Computed values

[r²SCAN] Tl2RbSbO4 in #8, recoil-free γ-ray resonance absorption by antimony-121: Sb isomer shift relative to InSb = 5.97 mm/s, Sb Mössbauer quadrupole coupling constant e²qQ = 2.23 mm/s, electric field gradient Vzz at Sb = -5.09 ×10²¹ V/m², quadrupole asymmetry parameter for antimony = 0.43
[r²SCAN+rVV10] copper antimony diselenide in #6, recoil-free γ-ray resonance absorption by antimony-121: Sb isomer shift relative to InSb = -4.85 mm/s, Sb Mössbauer quadrupole coupling constant e²qQ = 9.10 mm/s, electric field gradient Vzz at Sb = -20.8 ×10²¹ V/m², quadrupole asymmetry parameter for antimony = 0.25
[r²SCAN+rVV10] Ca2Ge2Sb in #127, recoil-free γ-ray resonance absorption by antimony-121: Sb isomer shift relative to InSb = -2.49 mm/s, Sb Mössbauer quadrupole coupling constant e²qQ = 15.69 mm/s, electric field gradient Vzz at Sb = -35.8 ×10²¹ V/m², quadrupole asymmetry parameter for antimony = 0.00
[r²SCAN+rVV10] CsNa5Sb2 in Immm, 121Sb Mössbauer spectrum: Sb isomer shift relative to InSb = 0.95 mm/s, Sb Mössbauer quadrupole coupling constant e²qQ = -2.75 mm/s, electric field gradient Vzz at Sb = 6.26 ×10²¹ V/m², quadrupole asymmetry parameter for antimony = 0.68
[r²SCAN] Sc6SbAs5 in #12, recoil-free γ-ray resonance absorption by antimony-121: Sb isomer shift relative to InSb = 1.19 mm/s, Sb Mössbauer quadrupole coupling constant e²qQ = -0.16 mm/s
[r²SCAN] Hf8Sb2As in C2/m, 121Sb Mössbauer spectrum: Sb isomer shift relative to InSb = 2.21 mm/s, Sb Mössbauer quadrupole coupling constant e²qQ = 3.38 mm/s, electric field gradient Vzz at Sb = -7.72 ×10²¹ V/m², quadrupole asymmetry parameter for antimony = 0.51
[r²SCAN+rVV10] Tl3SbCl6 in #14, recoil-free γ-ray resonance absorption by antimony-121: Sb isomer shift relative to InSb = -10.66 mm/s, Sb Mössbauer quadrupole coupling constant e²qQ = 0.50 mm/s, electric field gradient Vzz at Sb = -1.14 ×10²¹ V/m², quadrupole asymmetry parameter for antimony = 0.19
[r²SCAN] CuZr6Sb2 in #189, recoil-free γ-ray resonance absorption by antimony-121: Sb isomer shift relative to InSb = 2.14 mm/s, Sb Mössbauer quadrupole coupling constant e²qQ = -1.34 mm/s, electric field gradient Vzz at Sb = 3.05 ×10²¹ V/m², quadrupole asymmetry parameter for antimony = 0.00
[r²SCAN+rVV10] BiSr2Cs2Sb in #99, recoil-free γ-ray resonance absorption by antimony-121: Sb isomer shift relative to InSb = 1.16 mm/s, Sb Mössbauer quadrupole coupling constant e²qQ = -1.44 mm/s, electric field gradient Vzz at Sb = 3.28 ×10²¹ V/m², quadrupole asymmetry parameter for antimony = 0.00
[r²SCAN] HfInSbO6 in #163, recoil-free γ-ray resonance absorption by antimony-121: Sb isomer shift relative to InSb = 8.25 mm/s, Sb Mössbauer quadrupole coupling constant e²qQ = -1.52 mm/s, electric field gradient Vzz at Sb = 3.46 ×10²¹ V/m², quadrupole asymmetry parameter for antimony = 0.00
[r²SCAN+rVV10] Hf2SbTe2 in P21/m, 121Sb Mössbauer spectrum: Sb isomer shift relative to InSb = 1.10 mm/s, Sb Mössbauer quadrupole coupling constant e²qQ = 2.90 mm/s, electric field gradient Vzz at Sb = -6.61 ×10²¹ V/m², quadrupole asymmetry parameter for antimony = 0.19
[r²SCAN] Sc6SbSe5 in #12, recoil-free γ-ray resonance absorption by antimony-121: Sb isomer shift relative to InSb = 1.69 mm/s
[r²SCAN+rVV10] AgSbP2S6 in #2, recoil-free γ-ray resonance absorption by antimony-121: Sb isomer shift relative to InSb = -7.47 mm/s, Sb Mössbauer quadrupole coupling constant e²qQ = 3.85 mm/s, electric field gradient Vzz at Sb = -8.79 ×10²¹ V/m², quadrupole asymmetry parameter for antimony = 0.24
[r²SCAN] MnFe2Sb2P6O24 in #148, recoil-free γ-ray resonance absorption by antimony-121: Sb isomer shift relative to InSb = 9.75 mm/s, Sb Mössbauer quadrupole coupling constant e²qQ = -0.76 mm/s, electric field gradient Vzz at Sb = 1.73 ×10²¹ V/m², quadrupole asymmetry parameter for antimony = 0.00
[r²SCAN] In5Mg6Sb in #10, recoil-free γ-ray resonance absorption by antimony-121: Sb isomer shift relative to InSb = -1.68 mm/s, Sb Mössbauer quadrupole coupling constant e²qQ = 3.24 mm/s, electric field gradient Vzz at Sb = -7.39 ×10²¹ V/m², quadrupole asymmetry parameter for antimony = 0.82
[r²SCAN+rVV10] Au2Li2RbSb2 in #166, recoil-free γ-ray resonance absorption by antimony-121: Sb isomer shift relative to InSb = 0.52 mm/s, Sb Mössbauer quadrupole coupling constant e²qQ = 11.05 mm/s, electric field gradient Vzz at Sb = -25.2 ×10²¹ V/m², quadrupole asymmetry parameter for antimony = 0.00